r²SCAN-D4/SMD//B3LYP-D4 run on the aqueous cleavage of the Si-N bond of Si(OH)2-NH in the ring Si(OH)2NH(SiH2NH) (a cluster model of silicon nitride) by water, 3 further explicit waters, in pure water, associative path (remark: this method missed its lab check; the change with temperature is unreliable; ωB97M-V's Si-N barriers are far below those from measured etch rates) finished: log10 k (Eyring, per bond, k in s⁻¹, 80 °C, pure water) = 6.4, log10 k (Eyring, per bond, k in s⁻¹, 160 °C, pure water) = 5.9
r²SCAN-D4/SMD//B3LYP-D4 run on the aqueous cleavage of the Si-H bond of SiH(SiH3)2-H (a cluster model of silicon) by HF2⁻, 4 further explicit waters, etchant at 1 mol/L, associative path (remark: this method missed its lab check; the change with temperature is unreliable) finished: log10 of the Eyring rate constant per bond (s⁻¹) at 80 °C and 1 M etchant = 0.8
LC-ωPBE-D3(BJ)/SMD//B3LYP-D4 run on aqueous oxidation of the Si-H bond of SiH(SiH3)2-H (a cluster model of silicon) by H2O2 with NH3, stepwise oxidation mechanism, with 3 additional explicit waters, etchant as a preformed complex at 1 M (remark: this method missed its lab check; the change with temperature is unreliable) finished: decadic logarithm of the Eyring–Polanyi rate per bond in s⁻¹ at 80 °C with the pre-formed etchant complex at 1 mol dm⁻³ = -8.2
ωB97M-V/C-PCM//B3LYP-D4 run on oxidative attack of H2O2 on the Ge–Si bond of the GeF3–SiH3 cluster model of SiGe in water, multistep oxidation in 1 M etchant with 3 extra explicit solvent waters (remark: this method missed its lab check; the change with temperature is unreliable; another path, with a much lower barrier, may be taken instead; ωB97M-V's barriers for Ge and SiGe are far above those from measured etch rates) finished: log10 of the Eyring rate constant per bond (s⁻¹) at 80 °C and 1 M etchant = 3.2
PBE0-D3(BJ)/SMD//B3LYP-D4 run on aqueous etch step in which acetic acid breaks the Si-O bond of the SiO2 model cluster Si(OH)2F-OSiH3, associative pathway, 3 additional explicit waters, etchant concentration 1 mol/L (remark: this method missed its lab check; the change with temperature is unreliable) finished: log10 of the Eyring rate constant per bond (s⁻¹) at 80 °C and 1 M etchant = -0.6
PBE0-D3(BJ)/SMD//B3LYP-D4 run on the aqueous cleavage of the B-O bond of B(OH)2-OSi(OH)3 (a cluster model of borosilicate glass) by HF, 3 further explicit waters, etchant at 1 mol/L, associative path (remark: this method missed its lab check; the change with temperature is unreliable) finished: log10 of the Eyring rate constant per bond (s⁻¹) at 80 °C and 1 M etchant = 4.2
DLPNO-CCSD(T)/CBS//B3LYP-D4 plus ωB97M-V/SMD solvation run on the aqueous cleavage of the Si-Cl bond of Si(SiH3)3-Cl (a cluster model of silicon after a halogen's etch) by F⁻, 3 further explicit waters, etchant at 1 mol/L, associative path (remark: this method missed its lab check; the change with temperature is unreliable; rough, as its top isn't a saddle) finished: log10 of the Eyring rate constant per bond (s⁻¹) at 80 °C and 1 M etchant = 5.8
r²SCAN-D4/SMD//B3LYP-D4 run on the aqueous cleavage of the Sn-O bond of Sn(OH)3-OSn(OH)3 (a cluster model of SnO2) by water, no further explicit waters, etchant at 1 mol/L, hydrolysis (remark: this method missed its lab check; the change with temperature is unreliable; the metal has fewer neighbors than in many solids, so may react far more easily than its film; the metal may hold too few waters; ωB97M-V's barriers on metals are below measured ones; forms with a further bridge, which can be much lower, were left out) finished: log10 k (Eyring, per bond, k in s⁻¹, 80 °C, pure water) = 7.1, log10 k (Eyring, per bond, k in s⁻¹, 160 °C, pure water) = 8.0